{"compound": "oxidation of the Si-Si bond in the SiH3-SiH3 cluster (a model for silicon) by H2O2 in aqueous medium", "system": "6 further explicit waters, etchant at 1 mol/L, multistep oxidation", "method": "r2SCAN-D4/SMD//B3LYP-D4", "remark": "this method missed its lab check; the change with temperature is unreliable", "log10 of the pseudo-first-order Eyring rate constant per bond in s⁻¹ at 80 °C and 1 mol/L etchant": -1.4}
{"compound": "reaction of ZrF3-NHZr(OH)3 (a model cluster for the oxidized zirconium nitride surface) with H2O2 in water that breaks the Zr–N bond without O–O cleavage", "system": "3 further explicit waters, etchant at 1 mol/L, a path on which the metal first binds the new group", "method": "PBE0-D3(BJ)/SMD//B3LYP-D4", "remark": "this method missed its lab check; the change with temperature is unreliable; the metal has fewer neighbors than in many solids, so may react far more easily than its film; the metal may hold too few waters; ωB97M-V's barriers on metals are below measured ones; forms with a further bridge, which can be much lower, were left out", "log10 of the pseudo-first-order Eyring rate constant per bond in s⁻¹ at 80 °C and 1 mol/L etchant": 4.1}
{"compound": "aqueous cleavage of the Si-H bond of SiH(NH2)2-H (a cluster model of hydrogen-rich nitride or polysilazane) by water", "system": "3 further explicit waters, in pure water, associative path", "method": "DLPNO-CCSD(T)/CBS//B3LYP-D4 plus ωB97M-V/SMD solvation", "remark": "this method missed its lab check; the change with temperature is unreliable; another path, with a much lower barrier, may be taken instead", "per-bond log10 TST rate (rate in s⁻¹) in water alone at T = 80 °C": -0.1, "per-bond log10 TST rate (rate in s⁻¹) in water alone at T = 160 °C": 0.9}
{"compound": "H3PO4 attack on a Sc(OH)F(H2O)-NHSc(OH)2(H2O) cluster representing ScN with Sc–N bond rupture in aqueous medium", "system": "3 further explicit waters, etchant at 1 mol/L, a path on which the metal first binds the new group", "method": "LC-ωPBE-D3(BJ)/SMD//B3LYP-D4", "remark": "this method missed its lab check; the change with temperature is unreliable; the metal has fewer neighbors than in many solids, so may react far more easily than its film; the metal may hold too few waters; ωB97M-V's barriers on metals are below measured ones; forms with a further bridge, which can be much lower, were left out", "log10 of the pseudo-first-order Eyring rate constant per bond in s⁻¹ at 80 °C and 1 mol/L etchant": 4.8, "log10 of the pseudo-first-order Eyring rate constant per bond in s⁻¹ at 160 °C and 1 mol/L etchant": 6.2}
{"compound": "breaking of the Si–O bond by an aqueous H2F3⁻ ion in a Si(NH2)2(OH)-OSiH3 cluster representing silicon oxynitride", "system": "3 further explicit waters, etchant at 1 mol/L, associative path", "method": "ωB97M-V/C-PCM//B3LYP-D4", "remark": "this method missed its lab check; the change with temperature is unreliable; probably overstates the barrier, as another protonated group would leave first", "log10 of the pseudo-first-order Eyring rate constant per bond in s⁻¹ at 80 °C and 1 mol/L etchant": -1.1}
{"compound": "H3PO4-induced Ge–O bond scission in GeF3-OSi(OH)3 (a cluster representing germanium silicate) in water", "system": "3 further explicit waters, etchant at 1 mol/L, associative path", "method": "LC-ωPBE-D3(BJ)/SMD//B3LYP-D4", "remark": "this method missed its lab check; the change with temperature is unreliable", "log10 of the pseudo-first-order Eyring rate constant per bond in s⁻¹ at 80 °C and 1 mol/L etchant": 4.6, "log10 of the pseudo-first-order Eyring rate constant per bond in s⁻¹ at 160 °C and 1 mol/L etchant": 6.0}
{"compound": "the aqueous cleavage of the Si-N bond of Si(NH2)(OH)2-NH2 (a cluster model of silicon nitride) by OH⁻ with N(CH3)4⁺", "system": "3 further explicit waters, etchant at 1 mol/L, its parts already together, associative path", "method": "LC-ωPBE-D3(BJ)/SMD//B3LYP-D4", "remark": "this method missed its lab check; the change with temperature is unreliable; ωB97M-V's Si-N barriers are far below those from measured etch rates", "per-bond log10 TST rate (rate in s⁻¹) for 1 M preassociated etchant at T = 80 °C": 3.3}
{"compound": "the aqueous cleavage of the Al-P bond of AlCl2(H2O)-PH2 (a cluster model of AlP) by acid hydrolysis with H3O⁺", "system": "3 further explicit waters, etchant at 1 mol/L, hydrolysis", "method": "PBE0-D3(BJ)/SMD//B3LYP-D4", "remark": "this method missed its lab check; the change with temperature is unreliable; the metal has fewer neighbors than in many solids, so may react far more easily than its film; the metal may hold too few waters; ωB97M-V's barriers on metals are below measured ones", "log10 of the pseudo-first-order Eyring rate constant per bond in s⁻¹ at 80 °C and 1 mol/L etchant": 7.1, "log10 of the pseudo-first-order Eyring rate constant per bond in s⁻¹ at 160 °C and 1 mol/L etchant": 6.2}
{"compound": "aqueous oxidation of the Si-Si bond of SiF-Si at a corner of a ten-atom cage cut from silicon and capped with H, as on a (111) face (a cluster model of silicon) by peracetic acid with HF", "system": "3 further explicit waters, etchant at 1 mol/L, its parts already together, multistep oxidation", "method": "PBE0-D3(BJ)/SMD//B3LYP-D4", "remark": "this method missed its lab check; the change with temperature is unreliable", "per-bond log10 TST rate (rate in s⁻¹) for 1 M preassociated etchant at T = 80 °C": -0.2}
{"compound": "the aqueous cleavage of the Si-O bond of Si(OH)3-OC(O)CH3 (a cluster model of deposited SiO2) by HF2⁻", "system": "3 further explicit waters, etchant at 1 mol/L, associative path", "method": "PBE0-D3(BJ)/SMD//B3LYP-D4", "remark": "this method missed its lab check; the change with temperature is unreliable", "log10 of the pseudo-first-order Eyring rate constant per bond in s⁻¹ at 80 °C and 1 mol/L etchant": 6.5}
{"compound": "HF attack on the Si–N bond of Si(SiH3)2(NH2)–NHSiH3 (SiRN cluster model) in water", "system": "3 further explicit waters, etchant at 1 mol/L, associative path", "method": "PBE0-D3(BJ)/SMD//B3LYP-D4", "remark": "this method missed its lab check; the change with temperature is unreliable; probably overstates the barrier, as another protonated group would leave first; a lower path may exist; ωB97M-V's Si-N barriers are far below those from measured etch rates", "log10 of the pseudo-first-order Eyring rate constant per bond in s⁻¹ at 80 °C and 1 mol/L etchant": 3.6}
{"compound": "H3PO4-promoted aqueous hydrolysis of the B–O bond in the borosilicate glass model cluster BF2–OSi(OH)3", "system": "3 further explicit waters, etchant at 1 mol/L, associative path", "method": "LC-ωPBE-D3(BJ)/SMD//B3LYP-D4", "remark": "this method missed its lab check; the change with temperature is unreliable; a deeper minimum may come first, from which it would be higher", "log10 of the pseudo-first-order Eyring rate constant per bond in s⁻¹ at 80 °C and 1 mol/L etchant": 5.5, "log10 of the pseudo-first-order Eyring rate constant per bond in s⁻¹ at 160 °C and 1 mol/L etchant": 7.0}
{"compound": "HF2⁻-induced rupture of the Si–Si bond in the model silicon cluster SiH3-SiH3 in water", "system": "1 further explicit water, etchant at 1 mol/L, associative path", "method": "ωB97M-V/C-PCM//B3LYP-D4", "remark": "this method missed its lab check; the change with temperature is unreliable; with so few waters the barrier may be far off", "log10 of the pseudo-first-order Eyring rate constant per bond in s⁻¹ at 80 °C and 1 mol/L etchant": -2.2}
{"compound": "the aqueous oxidation of the Si-Si bond of SiF-Si at a corner of a ten-atom cage cut from silicon and capped with H, as on a (111) face (a cluster model of silicon) by H2O2 with HCl", "system": "3 further explicit waters, etchant at 1 mol/L, its parts already together, multistep oxidation", "method": "r2SCAN-D4/SMD//B3LYP-D4", "remark": "this method missed its lab check; the change with temperature is unreliable", "per-bond log10 TST rate (rate in s⁻¹) for 1 M preassociated etchant at T = 80 °C": -0.7}
{"compound": "the aqueous cleavage of the Si-O bond of Si(GeH3)3-OH (a cluster model of SiGe) by acid hydrolysis with H3O⁺", "system": "3 further explicit waters, etchant at 1 mol/L, associative path", "method": "ωB97M-V/C-PCM//B3LYP-D4", "remark": "this method missed its lab check; the change with temperature is unreliable; probably too high, as the hydronium must stay beside the bond", "log10 of the pseudo-first-order Eyring rate constant per bond in s⁻¹ at 80 °C and 1 mol/L etchant": 0.5, "log10 of the pseudo-first-order Eyring rate constant per bond in s⁻¹ at 160 °C and 1 mol/L etchant": 1.0}
{"compound": "Si–H bond cleavage in SiH(OH)2-H by HF in aqueous solution", "system": "3 further explicit waters, etchant at 1 mol/L, associative path", "method": "r2SCAN-D4/SMD//B3LYP-D4", "remark": "this method missed its lab check; the change with temperature is unreliable", "log10 of the pseudo-first-order Eyring rate constant per bond in s⁻¹ at 80 °C and 1 mol/L etchant": 4.7}
{"compound": "the aqueous cleavage of the Ge-Si bond of GeH2(OH)-SiH3 (a cluster model of SiGe) by OH⁻ with N(CH3)4⁺", "system": "3 further explicit waters, etchant at 1 mol/L, its parts already together, associative path", "method": "r2SCAN-D4/SMD//B3LYP-D4", "remark": "this method missed its lab check; the change with temperature is unreliable; ωB97M-V's barriers for Ge and SiGe are far above those from measured etch rates", "per-bond log10 TST rate (rate in s⁻¹) for 1 M preassociated etchant at T = 80 °C": -2.0}
{"compound": "Si-N cleavage by F⁻(aq) + NH4⁺(aq) in Si(OH)F2-NHSiH3 (SiN cluster model)", "system": "3 further explicit waters, etchant at 1 mol/L, its parts already together, associative path", "method": "ωB97M-V/C-PCM//B3LYP-D4", "remark": "this method missed its lab check; the change with temperature is unreliable; ωB97M-V's Si-N barriers are far below those from measured etch rates", "per-bond log10 TST rate (rate in s⁻¹) for 1 M preassociated etchant at T = 80 °C": 6.1}
{"compound": "aqueous cleavage of the Si-C bond of SiF3-CH2SiH3 (a cluster model of SiC or SiCO) by water (helped by NH3)", "system": "3 further explicit waters, etchant at 1 mol/L, associative path", "method": "ωB97M-V/C-PCM//B3LYP-D4", "remark": "this method missed its lab check; the change with temperature is unreliable", "log10 of the pseudo-first-order Eyring rate constant per bond in s⁻¹ at 80 °C and 1 mol/L etchant": -6.8}
{"compound": "Si-N cleavage by F⁻(aq) + NH4⁺(aq) in Si(NHSiH3)(NH2)2-NHSiH3 (SiN cluster model)", "system": "3 further explicit waters, etchant at 1 mol/L, its parts already together, associative path", "method": "r2SCAN-D4/SMD//B3LYP-D4", "remark": "this method missed its lab check; the change with temperature is unreliable; probably overstates the barrier, as another protonated group would leave first; ωB97M-V's Si-N barriers are far below those from measured etch rates", "per-bond log10 TST rate (rate in s⁻¹) for 1 M preassociated etchant at T = 80 °C": 4.7}
{"compound": "aqueous oxidation of the Ge-Ge bond of GeH2-Ge on an edge of a ten-atom cage cut from germanium and capped with H, as on a (100) face (a cluster model of germanium) by H2O2", "system": "3 further explicit waters, etchant at 1 mol/L, one-step oxidation", "method": "ωB97M-V/C-PCM//B3LYP-D4", "remark": "this method missed its lab check; the change with temperature is unreliable; B3LYP-D4 and ωB97M-V disagree, so the saddle may be misplaced; probably too high, as this functional overestimates saddles with a long O-O bond; ωB97M-V's barriers for Ge and SiGe are far above those from measured etch rates", "log10 of the pseudo-first-order Eyring rate constant per bond in s⁻¹ at 80 °C and 1 mol/L etchant": -15.3}
{"compound": "aqueous-phase Si–Cl bond cleavage by H2O in a Si(SiH3)3–Cl cluster representing silicon after halogen etching", "system": "6 further explicit waters, in pure water, direct path with no adduct", "method": "LC-ωPBE-D3(BJ)/SMD//B3LYP-D4", "remark": "this method missed its lab check; the change with temperature is unreliable", "per-bond log10 TST rate (rate in s⁻¹) in water alone at T = 80 °C": 6.9, "per-bond log10 TST rate (rate in s⁻¹) in water alone at T = 160 °C": 6.4}
{"compound": "silicon–silicon bond cleavage of SiH3–SiH3 by F⁻ in water, modelling silicon", "system": "6 further explicit waters, etchant at 1 mol/L, associative path", "method": "DLPNO-CCSD(T)/CBS//B3LYP-D4 plus ωB97M-V/SMD solvation", "remark": "this method missed its lab check; the change with temperature is unreliable; rough, as its top isn't a saddle", "log10 of the pseudo-first-order Eyring rate constant per bond in s⁻¹ at 80 °C and 1 mol/L etchant": -1.0}
{"compound": "the aqueous oxidation of the Si-Ge bond of SiH2(OH)-GeH3 (a cluster model of SiGe) by H2O2 with HF", "system": "3 further explicit waters, etchant at 1 mol/L, its parts already together, multistep oxidation", "method": "PBE0-D3(BJ)/SMD//B3LYP-D4", "remark": "this method missed its lab check; the change with temperature is unreliable; ωB97M-V's barriers for Ge and SiGe are far above those from measured etch rates", "per-bond log10 TST rate (rate in s⁻¹) for 1 M preassociated etchant at T = 80 °C": -0.1}
{"compound": "aqueous cleavage of the Ge-O bond in Ge(GeH3)(OH)2-OGeH3 (cluster model of germanium's native oxide) by H3PO4", "system": "3 further explicit waters, etchant at 1 mol/L, associative path", "method": "ωB97M-V/C-PCM//B3LYP-D4", "remark": "this method missed its lab check; the change with temperature is unreliable", "log10 of the pseudo-first-order Eyring rate constant per bond in s⁻¹ at 80 °C and 1 mol/L etchant": 2.3, "log10 of the pseudo-first-order Eyring rate constant per bond in s⁻¹ at 160 °C and 1 mol/L etchant": 2.1}
{"compound": "aqueous cleavage of the Si-O bond of Si(OH)F2-OH by HO2⁻ (keeping its O-O bond)", "system": "3 further explicit waters, etchant at 1 mol/L, associative path", "method": "DLPNO-CCSD(T)/CBS//B3LYP-D4 plus ωB97M-V/SMD solvation", "remark": "this method missed its lab check; the change with temperature is unreliable", "log10 of the pseudo-first-order Eyring rate constant per bond in s⁻¹ at 80 °C and 1 mol/L etchant": -1.1}
{"compound": "the aqueous cleavage of the Si-Si bond of SiH2F-SiH3 (a cluster model of silicon) by acid hydrolysis with H3O⁺", "system": "3 further explicit waters, etchant at 1 mol/L, associative path", "method": "PBE0-D3(BJ)/SMD//B3LYP-D4", "remark": "this method missed its lab check; the change with temperature is unreliable; probably too high, as the hydronium must stay beside the bond", "log10 of the pseudo-first-order Eyring rate constant per bond in s⁻¹ at 80 °C and 1 mol/L etchant": -10.9, "log10 of the pseudo-first-order Eyring rate constant per bond in s⁻¹ at 160 °C and 1 mol/L etchant": -8.3}
{"compound": "aqueous cleavage of the Si-O bond of Si(OH)2-O in the ring Si(OH)2O(SiH2O)3 (a cluster model of SiO2) by HO2⁻ (keeping its O-O bond)", "system": "3 further explicit waters, etchant at 1 mol/L, associative path", "method": "ωB97M-V/C-PCM//B3LYP-D4", "remark": "this method missed its lab check; the change with temperature is unreliable", "log10 of the pseudo-first-order Eyring rate constant per bond in s⁻¹ at 80 °C and 1 mol/L etchant": 4.2}
{"compound": "the aqueous cleavage of the In-O bond of InCl2(H2O)-OIn(OH)2(H2O) (a cluster model of In2O3) by H2O2 (keeping its O-O bond)", "system": "3 further explicit waters, etchant at 1 mol/L, a path on which the metal first binds the new group", "method": "r2SCAN-D4/SMD//B3LYP-D4", "remark": "this method missed its lab check; the change with temperature is unreliable; the metal has fewer neighbors than in many solids, so may react far more easily than its film; the metal may hold too few waters; ωB97M-V's barriers on metals are below measured ones; forms with a further bridge, which can be much lower, were left out", "log10 of the pseudo-first-order Eyring rate constant per bond in s⁻¹ at 80 °C and 1 mol/L etchant": 7.7}
{"compound": "SiO2 etching by aqueous OH⁻ plus N(CH3)4⁺ (cluster Si(OSiH3)3-OSiH3, Si-O bond broken)", "system": "3 further explicit waters, etchant at 1 mol/L, its parts already together, associative path", "method": "ωB97M-V/C-PCM//B3LYP-D4", "remark": "this method missed its lab check; the change with temperature is unreliable", "per-bond log10 TST rate (rate in s⁻¹) for 1 M preassociated etchant at T = 80 °C": 3.7}
{"compound": "the aqueous oxidation of the Ge-Ge bond of Ge(OH)2-Ge on an edge of a ten-atom cage cut from germanium and capped with H, as on a (100) face (a cluster model of germanium) by peracetic acid", "system": "3 further explicit waters, etchant at 1 mol/L, multistep oxidation", "method": "ωB97M-V/C-PCM//B3LYP-D4", "remark": "this method missed its lab check; the change with temperature is unreliable; B3LYP-D4 and ωB97M-V disagree, so the saddle may be misplaced; probably too high, as this functional overestimates saddles with a long O-O bond; ωB97M-V's barriers for Ge and SiGe are far above those from measured etch rates", "log10 of the pseudo-first-order Eyring rate constant per bond in s⁻¹ at 80 °C and 1 mol/L etchant": -5.7}
{"compound": "aqueous H3PO4 attack breaking the Si-O bond of Si(CH2CH2CF3)(OH)2-OSiH3 (cluster model of a low-k dielectric film or a silane monolayer)", "system": "3 further explicit waters, etchant at 1 mol/L, associative path", "method": "r2SCAN-D4/SMD//B3LYP-D4", "remark": "this method missed its lab check; the change with temperature is unreliable; a lower path may exist", "log10 of the pseudo-first-order Eyring rate constant per bond in s⁻¹ at 80 °C and 1 mol/L etchant": 0.3, "log10 of the pseudo-first-order Eyring rate constant per bond in s⁻¹ at 160 °C and 1 mol/L etchant": 0.6}